DFT results

We ran DFT-r2SCAN on a random alloy of VₓLa₁₋ₓPd₃ (x = 0.75) [#221] and found that its ΔH_mix is 29.0 meV per atom, its regular-solution coefficient of the mixing energy is 0.619 eV per shared site, its crystal density is 10.42 g cm⁻³ and its relative volume deviation from Vegard's law is 0.8 %.

When a (001)-oriented Cu₂EuKTe₄ surface [#99] (outermost layer a half layer of K, subsurface 2 Te and, on the other side, outermost layer a half layer of K, subsurface Te) is calculated with r2SCAN+rVV10, the surface energy averaged over both terminations is 0.46 J m⁻² and the azimuthally averaged mean surface stress (tensile > 0) is -0.1 N/m.

When a V(F) center in YOF [#62] is calculated with DFT-HSE06 (remark: further charges may be stable), the (0/+) donor level above the valence band is 4.52 eV, the (0/+) donor level below the conduction band is 2.14 eV, the (-/0) acceptor level above the valence band is 5.27 eV and the (-/0) acceptor level below the conduction band is 1.39 eV.

When the (010) surface of Ba2MgHfSe5 [Cmc21] (ending in half a plane of Se over Mg, from the bulk band edges) is calculated with DFT-HSE06, the valence band maximum below the vacuum level is 6.51 eV.

When a (101̄)-oriented monoclinic AgSCN surface (outermost layer a half layer of Ag₂N₂, subsurface C, from the bulk band edges) is calculated with DFT-HSE06, the valence band maximum below the vacuum level is 6.17 eV.

We ran DFT-r2SCAN on a (011)-oriented AlCuTeS surface [#24] (outermost layer Cu, subsurface Te, from the bulk band edges) and found that its valence band maximum below the vacuum level is 5.02 eV.

We ran DFT-r2SCAN on a (101̄1)-oriented gamma-Ni₃₁Si₁₂ surface (outermost layer Si (out of NiSi), subsurface Ni) and found that its electron work function is 4.76 eV.

When Au₂Sr₅Ba₄ [#10] is calculated with r2SCAN+rVV10, the volume per atom is 53.1 A^3/atom.

When F on O's site in Na3SbO3 [I-43m] is calculated with r2SCAN with HSE06 band edges, the (0/+) donor level above the valence band is 1.90 eV, the (0/+) donor level below the conduction band is 2.19 eV, the (-/0) acceptor level above the valence band is 2.82 eV and the (-/0) acceptor level below the conduction band is 1.26 eV.

We ran DFT-r2SCAN on a (100)-oriented FeMnGe surface [#59] (outermost layer a half layer of FeMnGe, subsurface FeMnGe) and found that its sphere-integrated magnetisation of the outermost manganese atoms is 3.85 μB and its sphere-integrated magnetisation of the outermost iron atoms is 2.69 μB.

We ran r2SCAN+U on a (0001)-oriented 6H-perovskite CoBa₃Sb₂O₉ surface (outermost layer a half layer of Co, subsurface BaO₃) and found that its computed E_g(surface) is 2.49 eV.

When Sb2Si3O9 [P63/m] is calculated with DFT-HSE06, the computed energy band gap of an isolated layer is 6.21 eV.